Computed values

Compound & Space group & System & Functional & Remark & Result \\
\hline
monoclinic ZrO$_{2}$ & P2$_{1}$/c, monoclinic & He interstitial ($\mathrm{He_{i}}$) & r²SCAN & - & binding energy of a single interstitial He atom -1.22 eV; ΔV$_{rel}$(He_i) 2.5 Å^3; total magnetic moment of the cell with one extra He atom relative to the pristine cell 0.00 Bohr magnetons \\
Na2MgO2 & Immm & interstitial He & r²SCAN & - & binding energy of a single interstitial He atom -0.32 eV; ΔV$_{rel}$(He_i) 2.1 Å^3; total magnetic moment of the cell with one extra He atom relative to the pristine cell 0.00 Bohr magnetons \\
Sc$_{6}$Ta$_{3}$C$_{8}$ & P$\bar{3}$1m, trigonal & He interstitial ($\mathrm{He_{i}}$) & r²SCAN & in a cell of 17 atoms & binding energy of a single interstitial He atom -0.81 eV; ΔV$_{rel}$(He_i) 2.5 Å^3 \\
LuV$_{6}$S$_{8}$ & P2/m, monoclinic & He interstitial ($\mathrm{He_{i}}$) & r²SCAN & - & binding energy of a single interstitial He atom -0.44 eV; ΔV$_{rel}$(He_i) 4.4 Å^3; total magnetic moment of the cell with one extra He atom relative to the pristine cell 0.00 Bohr magnetons \\
Nb$_{4}$AlC$_{3}$ MAX phase & - & He interstitial ($\mathrm{He_{i}}$) & r²SCAN & - & binding energy of a single interstitial He atom -3.31 eV; ΔV$_{rel}$(He_i) 6.0 Å^3; total magnetic moment of the cell with one extra He atom relative to the pristine cell 0.00 Bohr magnetons \\
NaHf$_{2}$N$_{3}$ & P6$_{3}$/mmc, hexagonal & He interstitial ($\mathrm{He_{i}}$) & r²SCAN & - & binding energy of a single interstitial He atom -0.86 eV; ΔV$_{rel}$(He_i) 3.2 Å^3; total magnetic moment of the cell with one extra He atom relative to the pristine cell 0.00 Bohr magnetons \\
X2-Sc$_{2}$SiO$_{5}$ & - & He interstitial ($\mathrm{He_{i}}$) & r²SCAN & - & binding energy of a single interstitial He atom -0.74 eV; ΔV$_{rel}$(He_i) 1.6 Å^3; total magnetic moment of the cell with one extra He atom relative to the pristine cell 0.00 Bohr magnetons \\
Sc$_{4}$V$_{6}$C$_{9}$ & Cm, monoclinic & He interstitial ($\mathrm{He_{i}}$) & r²SCAN & - & binding energy of a single interstitial He atom -1.96 eV; ΔV$_{rel}$(He_i) 4.2 Å^3; total magnetic moment of the cell with one extra He atom relative to the pristine cell 0.00 Bohr magnetons \\